Computed values

Task: estimate the HSE12s result for L12 MnNi3.
Answer: lowest optical phonon at the zone centre (negative if imaginary) 194.4 cm⁻¹

Task: estimate the HSE result for 3R-CuInO2 (+3.6% shear deformation between [0001] and [1-100]).
Answer: lowest optical phonon at the zone centre (negative if imaginary) 124.7 cm⁻¹

Q: What does r²SCAN give for MgHfPtZn (F-43m)?
A: The lowest optical phonon at the zone centre (negative if imaginary) is 94.56 cm⁻¹, the electron-phonon coupling constant λ is 0.588 and the electrons' mean free path at 300 K is 4.489 nm.

Q: What does r²SCAN give for Cd2Sn2As2BiSb (C2) (uniaxial strain ∥ [100]: -1.2%)?
A: The lowest optical phonon at the zone centre (negative if imaginary) is 33.32 cm⁻¹.